Q: What does HSE06 give for fluorine substituting for oxygen in amorphous InGaZnO4 with a low density of 5.24 g/cm³ (at an O site originally bonded to Ga at 1.83 Å, Zn at 1.98 Å, In at 2.05 Å, Fermi level at the conduction band minimum, against ½F2 and ½O2) (remark: a learned potential made the glass; not checked against measurements; one site in one model)?
A: The formation energy (charge +1) is -0.73 eV.

Task: estimate the optB88-vdW//rev-vdW-DF2 result for RuH(PF2)(PF3)2 adsorbed on Ru(0001) (remark: the same calculation in rev-vdW-DF2 missed its lab check).
Answer: formation energy (against Ru(s), HF(g), PH3(g) and H2(g)) -8.61 eV

Q: What does RPBE//rev-vdW-DF2 give for OH_ad on the molybdenum (110) facet already bearing Cp ligands at a surface density of 2.3 nm⁻² (1.75 nm² cell) (remark: the same calculation in rev-vdW-DF2 missed its lab check on clean surfaces)?
A: The formation energy (against H2O(g) and H2(g)) is -0.60 eV.

Task: estimate the RPBE//rev-vdW-DF2 result for Ir(CO) on Ir(111) (remark: the same calculation in rev-vdW-DF2 missed its lab check).
Answer: formation energy (against Ir(s), CH4(g), H2O(g) and H2(g)) 2.38 eV

Q: What does optB88-vdW//rev-vdW-DF2 give for OBO on Rh(111) (remark: the same calculation in rev-vdW-DF2 missed its lab check)?
A: The formation energy (against H2O(g), BH3(g) and H2(g)) is -2.51 eV.

Q: What does r2SCAN give for a substitutional fluorine impurity (F_O) in an amorphous oxide of In and Zn in the atomic ratio 1:3 (at an O site originally bonded to Zn at 1.96 Å, Zn at 1.96 Å, Zn at 1.99 Å, In at 2.18 Å, Fermi level at the conduction band minimum, against ½F2 and ½O2) (remark: a learned potential made the glass; not checked against measurements; one site in one model; may include the glass's own relaxation; in a larger cell the conduction band may take its electrons)?
A: The formation energy (charge -1) is 2.06 eV.